First-principles data

Ba3PbO4 (space group C2/m)
functional: DFT (r2SCAN)
DOS effective mass m_d* of the conduction band: 1.5 m_0
effective density of states at the conduction band edge at 300 K: 4.7e+19 cm^-3
energy separation to the next conduction band: 0.17 eV
hole mass: 0.67 m_0
density-of-states mass m_d* for holes: 0.85 m_0
effective density of states in the valence band at 300 K: 2e+19 cm^-3

monoclinic CuPdBr6 (space group #12)
functional: r²SCAN+rVV10
DOS effective mass m_d* of the conduction band: 6.4 m_0
effective density of states at the conduction band edge at 300 K: 4.1e+20 cm^-3
energy of the next same-spin conduction band above the lowest conduction band: 0.00 eV
hole mass: 3.9 m_0
density-of-states mass m_d* for holes: 6.7 m_0
effective density of states in the valence band at 300 K: 4.4e+20 cm^-3

tetragonal LaNdCu2O2S2 (space group #99)
functional: DFT (r2SCAN)
DOS effective mass m_d* of the conduction band: 1.1 m_0
effective density of states at the conduction band edge at 300 K: 2.7e+19 cm^-3
energy separation to the next conduction band: 0.01 eV
hole mass: 1.2 m_0
density-of-states mass m_d* for holes: 2.6 m_0
effective density of states in the valence band at 300 K: 1.1e+20 cm^-3

monoclinic KLiCdS2 (space group #12)
functional: r²SCAN+rVV10
DOS effective mass m_d* of the conduction band: 0.31 m_0
effective density of states at the conduction band edge at 300 K: 4.3e+18 cm^-3
energy separation to the next conduction band: 1.49 eV
hole mass: 1.4 m_0
density-of-states mass m_d* for holes: 2.6 m_0
effective density of states in the valence band at 300 K: 1.1e+20 cm^-3

monoclinic C8H10MnN4O6 (space group #14)
functional: r²SCAN+rVV10
DOS effective mass m_d* of the conduction band: 7.0 m_0
effective density of states at the conduction band edge at 300 K: 4.6e+20 cm^-3
energy of the next same-spin conduction band above the lowest conduction band: 0.00 eV
hole mass: 14 m_0
density-of-states mass m_d* for holes: 10 m_0
effective density of states in the valence band at 300 K: 8.1e+20 cm^-3

trigonal Rb2LiAlH6 (space group #164)
functional: DFT (r2SCAN)
DOS effective mass m_d* of the conduction band: 0.46 m_0
effective density of states at the conduction band edge at 300 K: 7.7e+18 cm^-3
energy separation to the next conduction band: 1.87 eV
hole mass: 1.2 m_0
density-of-states mass m_d* for holes: 3.1 m_0
effective density of states in the valence band at 300 K: 1.3e+20 cm^-3

rhombohedral Na4Y3BiO8 (space group #166)
functional: DFT (r2SCAN)
DOS effective mass m_d* of the conduction band: 3.4 m_0
effective density of states at the conduction band edge at 300 K: 1.6e+20 cm^-3
energy separation to the next conduction band: 0.40 eV
hole mass: 1.8 m_0
density-of-states mass m_d* for holes: 7.9 m_0
effective density of states in the valence band at 300 K: 5.5e+20 cm^-3

rhombohedral RbAcS2 (space group #166)
functional: r²SCAN+rVV10
DOS effective mass m_d* of the conduction band: 1.4 m_0
effective density of states at the conduction band edge at 300 K: 4.2e+19 cm^-3
energy separation to the next conduction band: 2.10 eV
hole mass: 2.5 m_0
density-of-states mass m_d* for holes: 6.6 m_0
effective density of states in the valence band at 300 K: 4.3e+20 cm^-3

tetragonal Sr5Sb2OS (space group #123)
functional: r²SCAN+rVV10
DOS effective mass m_d* of the conduction band: 0.34 m_0
effective density of states at the conduction band edge at 300 K: 4.9e+18 cm^-3
energy separation to the next conduction band: 0.20 eV
hole mass: 0.35 m_0
density-of-states mass m_d* for holes: 0.91 m_0
effective density of states in the valence band at 300 K: 2.2e+19 cm^-3

trigonal Nb3SeI3Br3Cl (space group #156)
functional: r²SCAN+rVV10
DOS effective mass m_d* of the conduction band: 3.7 m_0
effective density of states at the conduction band edge at 300 K: 1.8e+20 cm^-3
energy separation to the next conduction band: 0.76 eV
hole mass: 7.8 m_0
density-of-states mass m_d* for holes: 17 m_0
effective density of states in the valence band at 300 K: 1.8e+21 cm^-3

orthorhombic InNbO4 (space group #30)
functional: DFT (r2SCAN)
DOS effective mass m_d* of the conduction band: 9.9 m_0
effective density of states at the conduction band edge at 300 K: 7.8e+20 cm^-3
energy separation to the next conduction band: 0.02 eV
hole mass: 2.2 m_0
density-of-states mass m_d* for holes: 4.9 m_0
effective density of states in the valence band at 300 K: 2.7e+20 cm^-3

triclinic C12H20Cl2PdS2 (space group #2)
functional: r²SCAN+rVV10
DOS effective mass m_d* of the conduction band: 3.0 m_0
effective density of states at the conduction band edge at 300 K: 1.3e+20 cm^-3
energy separation to the next conduction band: 0.28 eV
hole mass: 29 m_0
density-of-states mass m_d* for holes: 10 m_0
effective density of states in the valence band at 300 K: 8.4e+20 cm^-3

orthorhombic NaCuZr2Se5 (space group #63)
functional: DFT (r2SCAN)
DOS effective mass m_d* of the conduction band: 1.7 m_0
effective density of states at the conduction band edge at 300 K: 5.5e+19 cm^-3
energy separation to the next conduction band: 0.00 eV
hole mass: 0.47 m_0
density-of-states mass m_d* for holes: 0.94 m_0
effective density of states in the valence band at 300 K: 2.3e+19 cm^-3

monoclinic CsAgMgBr4 (space group #11)
functional: r²SCAN+rVV10
DOS effective mass m_d* of the conduction band: 0.35 m_0
effective density of states at the conduction band edge at 300 K: 5.2e+18 cm^-3
energy separation to the next conduction band: 0.79 eV
hole mass: 1.8 m_0
density-of-states mass m_d* for holes: 6.4 m_0
effective density of states in the valence band at 300 K: 4.1e+20 cm^-3

C20H28CuNa2O26 (space group C2/m)
functional: r²SCAN+rVV10
DOS effective mass m_d* of the conduction band: 12 m_0
effective density of states at the conduction band edge at 300 K: 1.1e+21 cm^-3
energy of the next same-spin conduction band above the lowest conduction band: 0.30 eV
opposite-spin CB edge relative to the overall CB minimum: 0.31 eV
density-of-states mass m_d* for holes: 13 m_0
effective density of states in the valence band at 300 K: 1.2e+21 cm^-3

NaPO3-I
functional: DFT (r2SCAN)
DOS effective mass m_d* of the conduction band: 0.54 m_0
effective density of states at the conduction band edge at 300 K: 9.9e+18 cm^-3
energy separation to the next conduction band: 0.70 eV
hole mass: 25 m_0
density-of-states mass m_d* for holes: 26 m_0
effective density of states in the valence band at 300 K: 3.3e+21 cm^-3